DFT results

- H interstitial near the SiO2/4H-SiC(11-20) interface, 6.8 Å into 4H-SiC from interface 1, bonded to 1 C + 1 Si at charge +1 and to 4 Si at charge -1: DFT-HSE06 (remark: one site in one model; a metastable level; this method missed its lab check; includes rebonding) vertical transition level for charge 0 to +1 above the VBM of 4H-SiC -0.19 eV, Franck-Condon relaxation energy in charge state +1 after the vertical transition from 0 2.59 eV, ΔQ between the relaxed geometries of charge states +1 and 0 1.8 amu^½ Å